Compound & Case & Method & Remark & Result \\
\hline
non-crystalline In–Ga–Zn oxide with [In]:[Ga]:[Zn] = 5:1:6 & O atom (bonded to 2 In and 2 Zn; to 1 In and 3 Zn without the defect; 2.29 Å from the defect) at an O vacancy holding one H (charge -1; as H on metal; the missing O was bonded to 1 In and 3 Zn; nearest metals Zn at 1.6 Å, Zn at 1.8 Å, In at 2.0 Å, Zn at 2.2 Å and Zn at 3.1 Å) & HSE06 on r2SCAN geometries & such values missed their lab check; a learned potential made the glass; it may ionize in a larger cell; metals trap two of the electrons, and in HSE06 such forms are almost never as stable as charge +1 & ¹⁷O quadrupole coupling C_Q (eQV_zz/h) 2.99 MHz \\
InGaZnO4 (amorphous) & O atom (bonded to 2 In and 1 Ga at 1.80 to 2.13 Å), pristine structure from quench run 5 & LAK on r2SCAN geometries & such values missed their lab check; a learned potential made the glass; the sign means little, as η is near 1 & ¹⁷O quadrupole coupling C_Q (eQV_zz/h) -4.24 MHz \\
gallium zinc oxide (amorphous, 1 Ga per 1 Zn) & O atom (bonded to 2 Ga and 1 Zn; 2.51 Å from the defect) at an O vacancy (charge 0; the missing O was bonded to 2 Ga and 2 Zn; nearest metals Ga at 1.4 Å, Ga at 1.6 Å, Zn at 2.3 Å, Zn at 2.8 Å and Zn at 2.9 Å) & LAK on r2SCAN geometries & such values missed their lab check; a learned potential made the glass & ¹⁷O quadrupole coupling C_Q (eQV_zz/h) 4.91 MHz \\
amorphous In-Ga-Zn oxide (In:Ga:Zn = 1:1:4) & O atom (bonded to 2 Ga and 1 Zn; to 2 Ga and 2 Zn without the defect; 3.86 Å from the defect) at an O vacancy holding one H (charge +1; as H on metal; the missing O was bonded to 1 In and 2 Zn; nearest metals Zn at 1.8 Å, In at 2.0 Å, Zn at 3.0 Å, Zn at 3.1 Å and Ga at 3.1 Å) & DFT-r2SCAN & such values missed their lab check; a learned potential made the glass & ¹⁷O quadrupole coupling C_Q (eQV_zz/h) 5.46 MHz; EFG asymmetry parameter η 0.37 \\
gallium zinc oxide (amorphous, 5 Ga per 1 Zn) & O atom (neighbours Ga at 1.84 Å (which has 5 O), Zn at 1.87 Å (4 O), Ga at 1.87 Å (5 O); 2.74 Å from the defect) at an O vacancy holding one H (charge +1; as H on metal; the missing O was bonded to 3 Ga; nearest metals Ga at 1.8 Å, Ga at 2.0 Å, Ga at 2.0 Å, Zn at 3.2 Å and Ga at 3.4 Å) & DFT-r2SCAN & such values missed their lab check; a learned potential made the glass; includes a lasting rearrangement of the glass & ¹⁷O quadrupole coupling C_Q (eQV_zz/h) 3.85 MHz; EFG asymmetry parameter η 0.39 \\
non-crystalline In–Ga–Zn oxide with [In]:[Ga]:[Zn] = 3:2:1 & O atom (bonded to 3 In and 1 Zn; to 3 In without the defect; 2.90 Å from the defect) at an O vacancy (charge +2; the missing O was bonded to 3 In and 1 Ga; nearest metals Ga at 2.1 Å, In at 2.3 Å, In at 2.4 Å, In at 2.8 Å and Zn at 2.9 Å) & DFT-r2SCAN & such values missed their lab check; a learned potential made the glass; includes a lasting rearrangement of the glass & ¹⁷O quadrupole coupling C_Q (eQV_zz/h) -1.63 MHz; EFG asymmetry parameter η 0.66 \\
amorphous Ga-Zn oxide (Ga:Zn = 1:5) & O atom (neighbours Zn at 1.81 Å (which has 3 O), Zn at 1.98 Å (4 O), Zn at 2.01 Å (4 O); 3.54 Å from the defect) at interstitial H (charge -1; as H on metal; nearest metals Zn at 1.6 Å, Zn at 1.8 Å, Zn at 2.6 Å, Ga at 2.9 Å and Zn at 3.2 Å) & DFT-r2SCAN & such values missed their lab check; a learned potential made the glass; usually not the lowest form at this charge; the sign means little, as η is near 1 & ¹⁷O quadrupole coupling C_Q (eQV_zz/h) 3.22 MHz; EFG asymmetry parameter η 0.93 \\
amorphous In-Ga-Zn oxide (In:Ga:Zn = 3:1:1) & O atom (bonded to 4 In at 2.09 to 2.48 Å), defect-free, quenched sample 4 & LAK on r2SCAN geometries & such values missed their lab check; a learned potential made the glass & ¹⁷O quadrupole coupling C_Q (eQV_zz/h) -2.59 MHz \\
non-crystalline In–Ga–Zn oxide with [In]:[Ga]:[Zn] = 2:2:1 & O atom (bonded to 1 In and 2 Ga at 1.87 to 2.14 Å), pristine structure from quench run 7 & HSE06 on r2SCAN geometries & such values missed their lab check; a learned potential made the glass & ¹⁷O quadrupole coupling C_Q (eQV_zz/h) 5.28 MHz \\
non-crystalline In–Ga–Zn oxide with [In]:[Ga]:[Zn] = 2:1:3 & O atom (bonded to 3 In; to 4 In without the defect; 3.30 Å from the defect) at interstitial H (charge +1; as a hydroxyl; nearest metals Zn at 2.5 Å, In at 2.7 Å, In at 2.7 Å, In at 2.7 Å and Zn at 2.9 Å) & DFT-r2SCAN & such values missed their lab check; a learned potential made the glass; includes a lasting rearrangement of the glass & ¹⁷O quadrupole coupling C_Q (eQV_zz/h) 5.02 MHz; EFG asymmetry parameter η 0.45 \\
non-crystalline In–Ga–Zn oxide with [In]:[Ga]:[Zn] = 10:1:1 & O atom (bonded to 3 In; 3.92 Å from the defect) at interstitial H (charge -1; as H on metal; nearest metals In at 1.7 Å, In at 2.2 Å, Zn at 2.3 Å, Zn at 3.4 Å and In at 3.5 Å) & LAK on r2SCAN geometries & such values missed their lab check; a learned potential made the glass; usually not the lowest form at this charge; includes a lasting rearrangement of the glass & ¹⁷O quadrupole coupling C_Q (eQV_zz/h) 4.40 MHz \\
non-crystalline In–Ga–Zn oxide with [In]:[Ga]:[Zn] = 4:2:3 & O atom (bonded to 2 In and 2 Zn at 1.95 to 2.52 Å), pristine structure from quench run 4 & r2SCAN with semicore states & such values missed their lab check; a learned potential made the glass & ¹⁷O quadrupole coupling C_Q (eQV_zz/h) 2.54 MHz \\
indium zinc oxide (amorphous, 5 In per 1 Zn) & O atom (bonded to 3 In and 1 Zn at 2.03 to 2.23 Å), pristine structure from quench run 2 & r2SCAN with semicore states & such values missed their lab check; a learned potential made the glass & ¹⁷O quadrupole coupling C_Q (eQV_zz/h) -1.17 MHz \\
indium zinc oxide (amorphous, 1 In per 1 Zn) & O atom (bonded to 4 In and 1 Zn; to 3 In and 1 Zn without the defect; 1.66 Å from the defect) at an O vacancy (charge +2; the missing O was bonded to 2 In and 1 Zn; nearest metals In at 2.1 Å, Zn at 2.2 Å, In at 2.3 Å, Zn at 2.9 Å and In at 2.9 Å) & HSE06 on r2SCAN geometries & such values missed their lab check; a learned potential made the glass & ¹⁷O quadrupole coupling C_Q (eQV_zz/h) -1.73 MHz \\
indium gallium oxide (amorphous, 1 In per 1 Ga) & O atom (bonded to 2 In and 1 Ga; 2.93 Å from the defect) at an O vacancy holding one H (charge -1; as H on metal; the missing O was bonded to 1 In and 2 Ga; nearest metals Ga at 1.9 Å, Ga at 2.0 Å, In at 2.2 Å, In at 3.1 Å and Ga at 3.2 Å) & LAK on r2SCAN geometries & such values missed their lab check; a learned potential made the glass; it may ionize in a larger cell; metals trap two of the electrons, and in HSE06 such forms are almost never as stable as charge +1; the sign means little, as η is near 1 & ¹⁷O quadrupole coupling C_Q (eQV_zz/h) -5.43 MHz \\
amorphous In-Ga-Zn oxide (In:Ga:Zn = 1:3:2) & O atom (bonded to 2 Ga and 1 Zn; 2.07 Å from the defect) at interstitial H (charge +1; as a hydroxyl; nearest metals Ga at 2.3 Å, Zn at 2.4 Å, Zn at 2.7 Å, Zn at 2.7 Å and Ga at 3.2 Å) & HSE06 on r2SCAN geometries & such values missed their lab check; a learned potential made the glass & ¹⁷O quadrupole coupling C_Q (eQV_zz/h) 5.48 MHz \\